First-principles data

formula  space group  case  theory  average volume per atom [A^3/atom]
HgSiBi2  P3m1  pressurized to 4.5 GPa  PBEsol  30.9